Computed values

G₀W₀@r²SCAN gives hexagonal Ir2B3 (space group P63/mmc) a G0W0 quasiparticle lifetime of electrons 2 eV above the Fermi level of 8.5 fs, an electron λ_inel (2 eV, G₀W₀) of 5.5 nm, an electron λ_inel (5 eV, G₀W₀) of 1.5 nm, an inelastic lifetime τ of 2 eV holes in the G0W0 approximation of 6.8 fs and a hole IMFP at 2 eV (G0W0) of 4.0 nm. G₀W₀@r²SCAN gives 1T-PdTe2 a G0W0 quasiparticle lifetime of electrons 2 eV above the Fermi level of 4.0 fs, an electron λ_inel (2 eV, G₀W₀) of 2.4 nm, an electron λ_inel (5 eV, G₀W₀) of 2.4 nm, an inelastic lifetime τ of 2 eV holes in the G0W0 approximation of 8.6 fs and a hole IMFP at 2 eV (G0W0) of 6.1 nm. G₀W₀@r²SCAN predicts that cubic Cu4HgSn (space group F-43m) has a G0W0 quasiparticle lifetime of electrons 2 eV above the Fermi level of 16.2 fs, an electron λ_inel (2 eV, G₀W₀) of 17.9 nm, an electron λ_inel (5 eV, G₀W₀) of 4.1 nm, an inelastic lifetime τ of 2 eV holes in the G0W0 approximation of 18.2 fs and a hole IMFP at 2 eV (G0W0) of 3.8 nm. G₀W₀@r²SCAN gives tetragonal SnTe3 (space group P4/mmm) a G0W0 quasiparticle lifetime of electrons 2 eV above the Fermi level of 6.6 fs, an electron λ_inel (2 eV, G₀W₀) of 8.3 nm, an electron λ_inel (5 eV, G₀W₀) of 2.6 nm, an inelastic lifetime τ of 2 eV holes in the G0W0 approximation of 10.0 fs and a hole IMFP at 2 eV (G0W0) of 8.9 nm. G₀W₀@r²SCAN gives rhombohedral ZnGaAl2 (space group R3m) a G0W0 quasiparticle lifetime of electrons 2 eV above the Fermi level of 14.0 fs, an electron λ_inel (2 eV, G₀W₀) of 21.9 nm, an electron λ_inel (5 eV, G₀W₀) of 4.5 nm, an inelastic lifetime τ of 2 eV holes in the G0W0 approximation of 11.1 fs and a hole IMFP at 2 eV (G0W0) of 15.3 nm. G₀W₀@r²SCAN gives rhombohedral Rh2H (space group R-3m) a G0W0 quasiparticle lifetime of electrons 2 eV above the Fermi level of 3.5 fs, an electron λ_inel (2 eV, G₀W₀) of 3.5 nm, an electron λ_inel (5 eV, G₀W₀) of 2.0 nm, an inelastic lifetime τ of 2 eV holes in the G0W0 approximation of 2.6 fs and a hole IMFP at 2 eV (G0W0) of 1.1 nm. G₀W₀@r²SCAN gives tetragonal IrZn2 (space group I4/mmm) a G0W0 quasiparticle lifetime of electrons 2 eV above the Fermi level of 8.1 fs, an electron λ_inel (2 eV, G₀W₀) of 7.5 nm, an electron λ_inel (5 eV, G₀W₀) of 3.1 nm, an inelastic lifetime τ of 2 eV holes in the G0W0 approximation of 6.7 fs and a hole IMFP at 2 eV (G0W0) of 2.1 nm. G₀W₀@r²SCAN gives tetragonal Ta2VB2 (space group P4/mbm) (start: r²SCAN) a G0W0 quasiparticle lifetime of electrons 2 eV above the Fermi level of 11.6 fs, an electron λ_inel (2 eV, G₀W₀) of 4.5 nm, an inelastic lifetime τ of 2 eV holes in the G0W0 approximation of 7.2 fs, a hole IMFP at 2 eV (G0W0) of 1.9 nm and an electron λ_inel (5 eV, G₀W₀) of 0.8 nm. G₀W₀@r²SCAN gives Pd5SnGe2 (space group I4/mcm) (start: r²SCAN) a G0W0 quasiparticle lifetime of electrons 2 eV above the Fermi level of 10.6 fs, an electron λ_inel (2 eV, G₀W₀) of 5.1 nm, an inelastic lifetime τ of 2 eV holes in the G0W0 approximation of 10.5 fs, a hole IMFP at 2 eV (G0W0) of 1.2 nm and an electron λ_inel (5 eV, G₀W₀) of 1.7 nm. G₀W₀@r²SCAN predicts that cubic BC (space group Fm-3m) has a G0W0 quasiparticle lifetime of electrons 2 eV above the Fermi level of 8.0 fs, an electron λ_inel (2 eV, G₀W₀) of 5.7 nm, an electron λ_inel (5 eV, G₀W₀) of 4.7 nm, an inelastic lifetime τ of 2 eV holes in the G0W0 approximation of 10.6 fs and a hole IMFP at 2 eV (G0W0) of 15.2 nm. G₀W₀@r²SCAN gives cubic In3SnN4 (space group P-43m) a G0W0 quasiparticle lifetime of electrons 2 eV above the Fermi level of 2.9 fs, an electron λ_inel (2 eV, G₀W₀) of 1.9 nm, an electron λ_inel (5 eV, G₀W₀) of 0.8 nm, an inelastic lifetime τ of 2 eV holes in the G0W0 approximation of 1.9 fs and a hole IMFP at 2 eV (G0W0) of 1.4 nm. G₀W₀@r²SCAN gives orthorhombic Ca2In (space group Pnma) a G0W0 quasiparticle lifetime of electrons 2 eV above the Fermi level of 5.4 fs, an electron λ_inel (2 eV, G₀W₀) of 1.0 nm, an electron λ_inel (5 eV, G₀W₀) of 0.2 nm, an inelastic lifetime τ of 2 eV holes in the G0W0 approximation of 1.5 fs and a hole IMFP at 2 eV (G0W0) of 0.6 nm. G₀W₀@r²SCAN gives B2 WMo (space group Pm-3m) a G0W0 quasiparticle lifetime of electrons 2 eV above the Fermi level of 15.0 fs, an electron λ_inel (2 eV, G₀W₀) of 8.9 nm, an electron λ_inel (5 eV, G₀W₀) of 1.8 nm, an inelastic lifetime τ of 2 eV holes in the G0W0 approximation of 16.3 fs and a hole IMFP at 2 eV (G0W0) of 8.8 nm. G₀W₀@r²SCAN gives orthorhombic AlB2 (space group Cmcm) a G0W0 quasiparticle lifetime of electrons 2 eV above the Fermi level of 11.1 fs, an electron λ_inel (2 eV, G₀W₀) of 10.9 nm, an electron λ_inel (5 eV, G₀W₀) of 2.6 nm, an inelastic lifetime τ of 2 eV holes in the G0W0 approximation of 10.2 fs and a hole IMFP at 2 eV (G0W0) of 7.6 nm. G₀W₀@r²SCAN predicts that Ta2CoNi4 (space group C2/m) (start: r²SCAN) has a G0W0 quasiparticle lifetime of electrons 2 eV above the Fermi level of 9.0 fs, an electron λ_inel (2 eV, G₀W₀) of 2.0 nm, an inelastic lifetime τ of 2 eV holes in the G0W0 approximation of 4.0 fs, a hole IMFP at 2 eV (G0W0) of 0.6 nm and an electron λ_inel (5 eV, G₀W₀) of 1.0 nm. G₀W₀@r²SCAN gives tetragonal Cu5Zn4Al (space group P4/mmm) (start: r²SCAN) a G0W0 quasiparticle lifetime of electrons 2 eV above the Fermi level of 24.3 fs, an electron λ_inel (2 eV, G₀W₀) of 22.5 nm, an inelastic lifetime τ of 2 eV holes in the G0W0 approximation of 16.0 fs, a hole IMFP at 2 eV (G0W0) of 9.1 nm and an electron λ_inel (5 eV, G₀W₀) of 5.2 nm. G₀W₀@r²SCAN gives cubic Mo2C (space group Pn-3m) a G0W0 quasiparticle lifetime of electrons 2 eV above the Fermi level of 3.8 fs, an electron λ_inel (2 eV, G₀W₀) of 1.2 nm, an electron λ_inel (5 eV, G₀W₀) of 0.4 nm, an inelastic lifetime τ of 2 eV holes in the G0W0 approximation of 3.5 fs and a hole IMFP at 2 eV (G0W0) of 1.0 nm. G₀W₀@r²SCAN predicts that tetragonal Pt2Au4In (space group I4/mmm) has a G0W0 quasiparticle lifetime of electrons 2 eV above the Fermi level of 16.7 fs, an electron λ_inel (2 eV, G₀W₀) of 21.1 nm, an electron λ_inel (5 eV, G₀W₀) of 3.9 nm, an inelastic lifetime τ of 2 eV holes in the G0W0 approximation of 11.8 fs and a hole IMFP at 2 eV (G0W0) of 2.7 nm. G₀W₀@r²SCAN gives monoclinic TaNbMoSi6 (space group P2) (start: r²SCAN) a G0W0 quasiparticle lifetime of electrons 2 eV above the Fermi level of 13.8 fs, an electron λ_inel (2 eV, G₀W₀) of 4.1 nm, an inelastic lifetime τ of 2 eV holes in the G0W0 approximation of 11.9 fs, a hole IMFP at 2 eV (G0W0) of 3.4 nm and an electron λ_inel (5 eV, G₀W₀) of 1.3 nm. G₀W₀@r²SCAN predicts that tetragonal Cu6Zn6Al (space group I4/mmm) (start: r²SCAN) has a G0W0 quasiparticle lifetime of electrons 2 eV above the Fermi level of 25.0 fs, an electron λ_inel (2 eV, G₀W₀) of 22.0 nm, an inelastic lifetime τ of 2 eV holes in the G0W0 approximation of 16.1 fs, a hole IMFP at 2 eV (G0W0) of 9.6 nm and an electron λ_inel (5 eV, G₀W₀) of 4.9 nm. G₀W₀@r²SCAN gives trigonal Pt2Ga2Al (space group P-3m1) a G0W0 quasiparticle lifetime of electrons 2 eV above the Fermi level of 18.9 fs, an electron λ_inel (2 eV, G₀W₀) of 12.5 nm, an electron λ_inel (5 eV, G₀W₀) of 3.2 nm, an inelastic lifetime τ of 2 eV holes in the G0W0 approximation of 12.0 fs and a hole IMFP at 2 eV (G0W0) of 7.1 nm. G₀W₀@r²SCAN gives hexagonal Cu3Ge (space group P63/mmc) a G0W0 quasiparticle lifetime of electrons 2 eV above the Fermi level of 16.6 fs, an electron λ_inel (2 eV, G₀W₀) of 15.0 nm, an electron λ_inel (5 eV, G₀W₀) of 3.7 nm, an inelastic lifetime τ of 2 eV holes in the G0W0 approximation of 17.8 fs and a hole IMFP at 2 eV (G0W0) of 4.7 nm. G₀W₀@r²SCAN gives MgHfZr (space group I4mm) a G0W0 quasiparticle lifetime of electrons 2 eV above the Fermi level of 5.3 fs, an electron λ_inel (2 eV, G₀W₀) of 1.9 nm, an electron λ_inel (5 eV, G₀W₀) of 0.5 nm, an inelastic lifetime τ of 2 eV holes in the G0W0 approximation of 3.5 fs and a hole IMFP at 2 eV (G0W0) of 1.2 nm. G₀W₀@r²SCAN gives monoclinic TiV5N3 (space group Cm) (start: r²SCAN) a G0W0 quasiparticle lifetime of electrons 2 eV above the Fermi level of 4.3 fs, an electron λ_inel (2 eV, G₀W₀) of 0.6 nm, an inelastic lifetime τ of 2 eV holes in the G0W0 approximation of 5.2 fs, a hole IMFP at 2 eV (G0W0) of 1.0 nm and an electron λ_inel (5 eV, G₀W₀) of 0.2 nm. G₀W₀@r²SCAN predicts that Ta2PdSe6 (space group C2/m) has a G0W0 quasiparticle lifetime of electrons 2 eV above the Fermi level of 6.3 fs, an electron λ_inel (2 eV, G₀W₀) of 1.8 nm, an electron λ_inel (5 eV, G₀W₀) of 0.7 nm, an inelastic lifetime τ of 2 eV holes in the G0W0 approximation of 9.2 fs and a hole IMFP at 2 eV (G0W0) of 2.1 nm. G₀W₀@r²SCAN predicts that orthorhombic Ti3MoC3 (space group Cmcm) has a G0W0 quasiparticle lifetime of electrons 2 eV above the Fermi level of 7.9 fs, an electron λ_inel (2 eV, G₀W₀) of 2.1 nm, an electron λ_inel (5 eV, G₀W₀) of 0.5 nm, an inelastic lifetime τ of 2 eV holes in the G0W0 approximation of 9.2 fs and a hole IMFP at 2 eV (G0W0) of 2.3 nm. G₀W₀@r²SCAN predicts that trigonal TlTe2 (space group P-3m1) has a G0W0 quasiparticle lifetime of electrons 2 eV above the Fermi level of 2.6 fs, an electron λ_inel (2 eV, G₀W₀) of 1.4 nm, an electron λ_inel (5 eV, G₀W₀) of 2.3 nm, an inelastic lifetime τ of 2 eV holes in the G0W0 approximation of 3.9 fs and a hole IMFP at 2 eV (G0W0) of 2.7 nm. G₀W₀@r²SCAN predicts that Au3Hg (space group P63/mmc) has a G0W0 quasiparticle lifetime of electrons 2 eV above the Fermi level of 16.2 fs, an electron λ_inel (2 eV, G₀W₀) of 19.2 nm, an electron λ_inel (5 eV, G₀W₀) of 4.4 nm, an inelastic lifetime τ of 2 eV holes in the G0W0 approximation of 23.0 fs and a hole IMFP at 2 eV (G0W0) of 13.6 nm. G₀W₀@r²SCAN gives rhombohedral Cu2BN (space group R3m) a G0W0 quasiparticle lifetime of electrons 2 eV above the Fermi level of 5.3 fs, an electron λ_inel (2 eV, G₀W₀) of 4.5 nm, an electron λ_inel (5 eV, G₀W₀) of 1.4 nm, an inelastic lifetime τ of 2 eV holes in the G0W0 approximation of 23.3 fs and a hole IMFP at 2 eV (G0W0) of 2.9 nm. G₀W₀@r²SCAN gives TiCl2 (space group P-3m1) a G0W0 quasiparticle lifetime of electrons 2 eV above the Fermi level of 2.8 fs, an electron λ_inel (2 eV, G₀W₀) of 0.5 nm and an electron λ_inel (5 eV, G₀W₀) of 0.5 nm. G₀W₀@r²SCAN gives hexagonal Sc2SbTe (space group P63/mmc) a G0W0 quasiparticle lifetime of electrons 2 eV above the Fermi level of 2.2 fs, an electron λ_inel (2 eV, G₀W₀) of 0.4 nm, an electron λ_inel (5 eV, G₀W₀) of 0.7 nm, an inelastic lifetime τ of 2 eV holes in the G0W0 approximation of 10.9 fs and a hole IMFP at 2 eV (G0W0) of 4.0 nm. G₀W₀@r²SCAN gives orthorhombic Au5Si3 (space group Cmmm) (start: r²SCAN) a G0W0 quasiparticle lifetime of electrons 2 eV above the Fermi level of 15.3 fs, an electron λ_inel (2 eV, G₀W₀) of 8.7 nm and an electron λ_inel (5 eV, G₀W₀) of 2.4 nm.